enargite-type Cu3SbS4, Bi_Cu defect (site 1 of 2), 1-in-12 replacement
functional: GAM
remark: doubtful: it includes the strain energy of another functional's geometry
substitutional energy: 0.80 eV

CuZn8 (I4/mmm), In_Zn defect (next to 2 Cu and 10 Zn), 1-in-24 replacement
functional: LDA
remark: doubtful: it includes the strain energy of another functional's geometry
substitutional energy: 0.97 eV

YB4 (P4/mbm), In_Y defect, 1-in-8 replacement
functional: GGA-PBEsol
substitutional energy: 5.44 eV

face-centered tetragonal In, Hg_In defect, 1-in-32 replacement
functional: r²SCAN
substitutional energy: 0.06 eV

Zr5Ge3O (P-31m), Hf_Zr defect (8-fold site), 1-in-30 replacement
functional: MS1
remark: doubtful: it includes the strain energy of another functional's geometry
substitutional energy: 0.16 eV

In7GaAs8 (I-4m2), P_As defect (next to 4 In), 1-in-16 replacement
functional: PET-MAD-S 1.6 (machine-learned potential)
substitutional energy: -0.02 eV

SrTaNO2 (I4cm), C_N defect, 1-in-8 replacement
functional: MACE-MPA-0 (machine-learned potential)
substitutional energy: 3.00 eV

TaMoN (P4/nmm), Zr_Ta defect, 1-in-8 replacement
functional: r2SCAN+SOC
substitutional energy: -1.30 eV

HfZrMoN3 (P63mc), Sn_Mo defect, 1-in-8 replacement
functional: PET-OMat-S (machine-learned potential)
substitutional energy: 2.43 eV

UIr3B2 (P6/mmm), Rh_Ir defect, 1-in-18 replacement
functional: GGA-PBEsol
substitutional energy: -0.17 eV

Hf3Si2 (P4/mbm), Zn substituting for Si, 1 in 12
functional: r²SCAN
substitutional energy: 1.61 eV

InAs, P_As defect, 1-in-16 replacement
functional: r²SCAN
substitutional energy: 0.07 eV